Simulation summary

Ba3 Ca2 Ge3 in Cmcm, (021) surface; r²SCAN; workfunction: 2.29 eV